Computed values

According to PBEsol ΔSCF on r2SCAN+rVV10 geometries, a surface O atom (bonded to H and Hf, and to Ga of the adsorbate; donating an H bond to O; level with the adsorbate-free surface's top heavy atom) beside intact adsorbed GaCl3 on hydroxylated monoclinic HfO2(-111), with 2.3 terminal OH and 2.3 bridging OH per nm² (coverage 0.76 per nm²) (remark: its lab check passed, but had no case like this) has an O 1s binding energy (referenced to the vacuum level of the adsorbate-free surface, calibrated to one measured line) of 537.07 eV and an oxygen 1s core-electron binding energy shift (ΔCEBE) from the same level in the substrate of 1.72 eV.